Simulation summary

Within a mean-field microkinetic model on rev-vdW-DF2 (worse than guessing on published processes), thermal ALD of Ru on Ru(0001) from Ru(C2H5)Cp(CO)2, then H2O (doses: 10 Pa for 2 s then 100 Pa for 10 s, with 5 s purges) (remark: this model missed its lab check; the model has no sink for the precursor's carbon, so any that stays limits growth; self-limited growth) is found to have a net GPC (Ru, 400 °C) of 2.9 atoms/nm².